Simulation summary

With r2SCAN meta-GGA, we obtain for an O atom (bonded to 2 In and 1 Ga; 2.81 Å from the defect) at an O vacancy holding two H (charge 0; as two H on metals; the missing O was bonded to 4 In; nearest metals In at 1.9 Å, In at 2.2 Å, In at 2.4 Å, In at 2.4 Å and Ga at 3.4 Å) in amorphous In-Ga-Zn oxide (In:Ga:Zn = 3:1:2) (remark: not checked against measurements; a learned potential made the glass; with the core hole its sign may differ) an initial-state O 1s binding energy relative to the average for oxygen in the defect-free film of 0.25 eV and an initial-state chemical shift of the O 1s XPS binding energy from the same atom's defect-free value of 0.16 eV. Calculations on the aqueous cleavage of the Si-O bond of Si(OSiH3)F2-OSiH3 (a cluster model of SiO2) by F⁻ (3 further explicit waters, etchant at 1 mol/L, associative path) with DLPNO-CCSD(T)/CBS//B3LYP-D4 plus ωB97M-V/SMD solvation (remark: this method missed its lab check) yield a Δ‡G at 25 °C (greatest increase from the reactants or any preceding local minimum) of 74.4 kJ/mol and a lg(k/s⁻¹) per bond from Eyring theory at 25 °C and c(etchant) = 1 mol/L of -0.2. Calculations on an In atom (bonded to 5 O; 2.26 Å from the defect) at an O vacancy holding one H (charge +1; as H on metal; the missing O was bonded to 4 In; nearest metals In at 2.2 Å, In at 2.3 Å, In at 2.5 Å, In at 2.7 Å and Zn at 2.9 Å) in amorphous InZnO_x (In/Zn = 5/1) with HSE06 on r²SCAN geometries (remark: such values missed their lab check, which had only other elements; a learned potential made the glass) yield a ¹¹⁵In NMR quadrupolar coupling parameter C_Q of -208 MHz. With HSE06 (partly with r²SCAN force constants) + T-matrix and Boltzmann transport, we obtain for Sc replacing In in InAs (uncharged defects, concentration 1×10^20 cm^-3) (remark: the same calculation in r2SCAN missed its lab check) a relative lowering of the 300 K lattice thermal conductivity of 38 % and an additional thermal resistivity at 300 K of 22 m K/kW. Calculations on Nb on Rh's site at the intrinsic stacking fault on (111) in Rh (space group Fm-3m) with r2SCAN meta-GGA (remark: not checked against measurements) yield a segregation energy at the site closest to the fault plane (negative = bound) of -0.191 eV. Calculations on thermal ALD of Mo₃Si on Si-terminated Mo₃Si(110) using MoO₂Br₂ and then SiH₃Cl (doses: 10 Pa for 2 s then 100 Pa for 10 s, with 5 s purges) with a mean-field microkinetic model on optB88-vdW//rev-vdW-DF2 (worse than guessing on published processes) (remark: this model missed its lab check; some by-products' volatility is assumed; saturation is unsure, as dense layers rebuild the surface; no growth of Mo3Si, with solid SiO2 favoured; that may be false, as this functional puts deposition too far uphill) yield a net areal density of Mo atoms added per cycle at 200 °C of 0.00 atoms/nm², a net areal density of Si atoms added per cycle at 200 °C of 0.00 atoms/nm², a net areal density of Mo atoms added per cycle at 300 °C of 0.00 atoms/nm², a net areal density of Si atoms added per cycle at 300 °C of 0.00 atoms/nm², a net areal density of Mo atoms added per cycle at 400 °C of 0.00 atoms/nm² and a net areal density of Si atoms added per cycle at 400 °C of 0.00 atoms/nm². Calculations on the reaction of RhCl(CO)₂ with Si₂Cl₆ to form Rh(SiCl₃)(CO)₂ and SiCl₄ in the gas phase with CCSD(T)//ωB97X-D3(BJ) (remark: not checked against measurements) yield an enthalpy of reaction at 298 K of -84.8 kJ/mol. Calculations on an O monovacancy close to the am-Al₂O₃/beta-Ga₂O₃(-201) heterointerface (6.0 Å into the β-Ga2O3 from interface 2, at a site bonded to 4 Ga) with r2SCAN meta-GGA (remark: one site in one model; shallow levels aren't counted) yield a stable charge with the Fermi level at the VBM of β-Ga2O3 of 2 e and a stable charge with the Fermi level at the CBM of β-Ga2O3 of 0.00 e. Calculations on an extra O atom in amorphous Ta50N32O18 (mean over cells) with r2SCAN meta-GGA (remark: not checked against measurements; the chain of hops may not join up in DFT; exchange with the host's own atoms wasn't searched, and may be easier; a learned potential made the glass) yield a zero-point correction to the activation energy of permeation (from triplet O2 gas) of 0.02 eV and a zero-point correction to the activation energy of diffusion of -0.02 eV. With r²SCAN+rVV10, we obtain for the reaction Ni* + Cl* + iPrOH(g) → Ni(OiPr)* + HCl(g) at a top Ni atom (originally bonded to 5 Cl) on (10-14) surface of NiCl₂ (1.44 nm² surface cell) (remark: not checked against measurements) a ΔE_uptake of the ligand of 0.48 eV. With optB88-vdW//rev-vdW-DF2, we obtain for the reaction Ir(cyclo[C(CHCH3)CHCHCHCH])* → Ir* + cyclo[C(CHCH3)CHCHCHCH]* on Al/Ir-terminated IrAl(110) (remark: this method puts whole depositions too far uphill) a reaction energy at infinite separation of the adsorbed species of 0.64 eV. Calculations on the reaction N-SiHCl2* + NH3 → N-SiHCl(NH2)* + HCl (co-reactant's ligand exchange; following N-H* + SiHCl3 → N-SiHCl2* + HCl; the grafted Si is bonded to one NH of the surface) on β-phase Si₃N₄(0001) with surface group densities of 6.0 nm⁻² (NH₂) and 6.0 nm⁻² (NH) (1.50 nm² surface cell) with RPBE//r²SCAN+rVV10 (remark: r2SCAN+rVV10 missed its lab check on barriers) yield an activation barrier relative to the adsorbed state of 0.14 eV, a TS energy vs. separated reactants of 0.40 eV and an E_a,overall incl. desorption (largest energy increase from any state to a later one) of 0.58 eV.